r²SCAN run on W on Ga's site with added H near the interface of amorphous Al2O3 on β-Ga2O3(-201), 0.3 Å into the β-Ga2O3 from interface 1 (remark: one site in one model; shallow levels aren't counted; the passivant doesn't stay bonded at the defect) finished: lowest-formation-energy charge state, E_F at VBM of β-Ga2O3 = 4 e, preferred charge state for Fermi level at CBM (β-Ga2O3) = 1 e
r²SCAN run on missing O atom near the interface of noncrystalline SiO2 with the β-Ga2O3(-201) surface, β-Ga2O3 side of interface 1, 1.7 Å deep, site bound to 3 Ga atoms (remark: one site in one model; shallow levels aren't counted; a nearby site is lower; a lower state of another sort isn't counted) finished: lowest-formation-energy charge state, E_F at VBM of β-Ga2O3 = 2 e, preferred charge state for Fermi level at CBM (β-Ga2O3) = 0.00 e